{"formula": "magnesium zinc aluminum nitride Mg6Zn2AlN", "sg": "#123", "xc": "PBE+D3", "remark": "doubtful", "N(E) within ~0.2 eV of E_F [states/eV per atom]": 0.459}
{"formula": "CoNi3Si2", "sg": "Pmc21", "xc": "LDA", "computed E_gap [eV]": 0.00}
{"formula": "PtNi2GeSi2", "sg": "#25", "case": "at 8 GPa", "xc": "PBE", "volume [Å^3/atom]": 12.9}
{"formula": "ordered Sn0.375Si0.125Ge0.5", "sg": "#156", "case": "-1% biaxial strain in the (11-20) plane", "xc": "GFN1-xTB (tight binding)", "strain-induced change in total energy [meV per atom]": 1.062, "mean biaxial stress (tension positive) [GPa]": -0.697}
{"formula": "hafnium zirconium sulfide Hf2ZrS6", "sg": "#148", "case": "+2% biaxial strain in the (0001) plane, other dimensions held", "xc": "SevenNet-0+D3(BJ) (machine-learned potential)", "remark": "without LO-TO splitting", "highest-frequency Γ mode without LO–TO splitting [1/cm]": 328}
{"formula": "PdNi2", "sg": "P-3m1", "xc": "LDA", "net magnetization [μB per atom]": 0.55}
{"formula": "titanium nickel germanide TiNiGe2", "sg": "#31", "xc": "optB88-vdW", "N(E) within ~0.2 eV of E_F [states/eV per atom]": 0.464}
{"formula": "niobium molybdenum rhenium sulfide NbMo2ReS8", "sg": "#44", "xc": "optB88-vdW", "volume [Å^3/atom]": 18.7}